First-principles data

Cl-terminated Si(111) with one Cl per top-layer Si atom, etch step (*Si)3SiCl + HCl(g) → (*Si)2SiCl2 + *SiH (HCl breaking the Si-Si back bond), periodic surface cell, 1.15 nm² in area by r²SCAN+rVV10 (remark: this method missed its lab check on barriers; other bonds change too) -> activation barrier (from the adsorbed state) 2.94 eV, transition-state energy (relative to the separated reactants) 2.78 eV, reverse barrier 1.67 eV, overall barrier (largest rise from any state to a later one) 2.94 eV
clean W(110), C atom (in C5H5; bonded to H and 2 C, and to W of the surface; C-C 1.47 to 1.48 Å, C-surface W 2.37 Å; one of 2 alike) of the adsorbed product of the step RuCp2 → Ru(C5H5)* + C5H5*, θ = 0.88 nm⁻² by RPBE ΔSCF on r²SCAN+rVV10 geometries (remark: its lab check passed, but had no case like this; the product may have lower forms) -> core-level C 1s binding energy (from the Fermi level, calibrated to one measured line) 284.20 eV
O adatom defect in free-standing monolayer phosphorene by rev-vdW-DF2 -> most stable charge with Fermi level in mid gap 0.00 e
Nd-substituted Pbca HfO$_{2}$ (antipolar orthorhombic), Nd/(all cations) = 6.25%, compensating O vacancy site fraction = 1.56%, cell and ions relaxed to zero stress, single Hf$_{30}$Nd$_{2}$O$_{63}$ SQS cell by r²SCAN+rVV10 -> effective coordination number of Nd 7.0, mean bond length of Nd 2.364 Å, effective coordination number of Hf 6.6, mean bond length of Hf 2.128 Å, effective coordination number of O 3.4, mean bond length of O 2.133 Å
reaction cyclo[CH2CH2CHCHCH]* → CpH* + H* on Si-terminated C49-TiSi2(021) (axes a < c < b) by rev-vdW-DF2 (remark: not checked against measurements) -> reaction energy (each species adsorbed separately) 0.08 eV
H-covered 4H-SiC(000-1), reaction SiHCl(g) + H* → SiH2Cl* (insertion in a surface bond) at a surface C atom, 0.98 nm² cell by ωB97M-V//r²SCAN+rVV10 with a CCSD(T) cluster correction (remark: not checked against measurements) -> adsorption energy before reaction (negative if bound) -0.32 eV, reaction energy (from the separated reactants to the product) -2.55 eV
polar Pca2₁ phase of HfO$_{2}$ with 3.12 cat.% Be and compensating vacancies on 1.56% of O sites, zero stress, single Hf$_{31}$BeO$_{63}$ SQS, single domain, axis 1 ∥ long axis, axis 3 ∥ P (fluorite reference) by PBEsol (remark: not checked against measurements) -> elastic constant C44 86 GPa, elastic constant C55 82 GPa, elastic constant C66 121 GPa
hexagonal VSi$_{2}$ (space group #180), unsupported nanowire of diameter 0.79 nm with its axis along [2$\bar{1}$$\bar{1}$0], made, 18 atoms/cell, cell formula V$_{6}$Si$_{12}$, 300 K, I ∥ wire axis by r2SCAN (remark: not checked against measurements; partly reconstructed from the ideal cut; magnetic here, unlike the bulk, perhaps spuriously; functionals differ widely on its moments) -> ballistic conductance 2.06 G₀, ballistic conductance per cross-sectional area 0.322 ×10¹⁵ S/m², ratio to the bulk's ballistic conductance per area 0.789, ratio to the bulk's conductivity (at the same constant relaxation time) 0.758, share of the ballistic conductance in the better-conducting spin channel 50 %